* V3BiSb (R-3m), +0.5% biaxial strain in the (0001) plane: PBEsol theoretical E_g 0.00 eV
* Ca6Mn5O15 (R32): PBE+U lattice parameter along the a axis 9.372 Å, unit-cell parameter c 12.77 Å
* ordered NbW0.5Mo1.5 (Cmm2), -2% biaxial strain in the (001) plane: PBE electronic density of states near the Fermi level (within about 0.2 eV) 0.525 states/eV per atom, strain-induced change in total energy 16.07 meV atom⁻¹, average in-plane stress (tensile positive) -7.837 GPa
* Hf3V3Al6C10 (P-3m1), -2.25% biaxial strain in the (0001) plane, other dimensions held: PBEsol electronic density of states near the Fermi level (within about 0.4 eV) 0.223 states/eV per atom, strain-induced change in total energy 21.57 meV atom⁻¹, average in-plane stress (tensile positive) -14.58 GPa